* Ba2In5As5 in Pnma: r2SCAN+rVV10 E_above_hull 0.0 meV atom⁻¹, atomization energy per atom 3.49 eV/atom, mass density 5.98 g/cm³
* Hf6PtAu in Pm-3: DFT-r2SCAN mean Bader charge on hafnium atoms 0.82 e, mean Bader charge on platinum atoms -2.63 e, mean Bader charge on gold atoms -2.32 e
* Ba2MgIn6 in P-3m1: DFT-r2SCAN magnitude of e²qQ/h at the Mg site 1.46 MHz, highest pure quadrupole resonance frequency of magnesium 0.438 MHz, In-site V_zz -9.15 ×10²¹ V/m², EFG asymmetry parameter η at the In site 0.77, magnitude of e²qQ/h at the In site 171 MHz, highest pure quadrupole resonance frequency of indium 27.0 MHz
* ordered Hf0.75Ti0.25Ru in Pmmm: DFT-r2SCAN real permittivity ε′ at 633 nm 11, imaginary dielectric function ε_2(633 nm) 28
* BaSn2O3 in Imma: DFT-r2SCAN Ba-site V_zz 13.9 ×10²¹ V/m², EFG asymmetry parameter η at the Ba site 0.36, magnitude of e²qQ/h at the Ba site 79.1 MHz, highest pure quadrupole resonance frequency of barium 40.4 MHz, Sn-site V_zz -26.4 ×10²¹ V/m², EFG asymmetry parameter η at the Sn site 0.30
* Tl2TiCl4F2 in C2/m: r2SCAN+rVV10 effective mass of electrons along the crystallographic b axis 1.4 m_0, electron mass 3° off the a-axis 3.4 m_0, effective electron mass at 3° to the ab-plane normal 16 m_0
* CsRbY2S4 in P-6m2: r2SCAN+rVV10 calculated smallest direct band-gap energy E_g,dir 3.24 eV
* BaPtCu in P-6m2: DFT-r2SCAN unscreened plasma energy of the conduction electrons 4.01 eV, lowest principal unscreened plasma frequency 2.66 eV, first (lowest) plasmon energy 6.79 eV, absorptance averaged over the solar spectrum in the opaque limit 56 %, visible transmittance T_vis at a film thickness of 10 nm 31 %, width of the photon-energy range with hyperbolic dispersion 0.00 eV
* SmMg2Cu9 in P6_3/mmc: DFT-r2SCAN formation energy per atom -0.17 eV/atom
* La2TiN3 in C2/c: DFT-r2SCAN electronic density of states at the Fermi level N(E_F) 0.36 per eV per atom
* Rb4PdP2S8 in P-1: r2SCAN+rVV10 electron DOS mass m_de 8.9 m_0, N_C (300 K) 6.6e+20 cm^-3, energy offset of the second conduction band from the first 0.92 eV, m_h 3.0 m_0, hole DOS mass m_dh 3.4 m_0, valence-band effective DOS at 300 K 1.6e+20 cm^-3
* NiPdCuSn in I-4m2, 119Sn Mössbauer spectrum: DFT-r2SCAN chemical isomer shift of tin relative to SnO2 or CaSnO3 1.39 mm/s, Sn quadrupole splitting 0.44 mm/s, Sn-site V_zz -5.36 ×10²¹ V/m², EFG asymmetry parameter η at the Sn site 0.00
* CaTi2S4 in P-1: DFT-r2SCAN largest sphere-integrated spin magnetic moment 0.70 μ_B
* InSn5 in Cmmm: DFT-r2SCAN number of 5p electrons per tin atom in filled states 2.3, E_F-referenced center of mass of the occupied Sn 5p partial DOS -3.28 eV
* CaCo2GeP in I4mm: DFT-r2SCAN largest sphere-integrated spin magnetic moment 0.64 μ_B
* LuNbOs2 in P4/mmm: DFT-r2SCAN volume 17.2 Å³/atom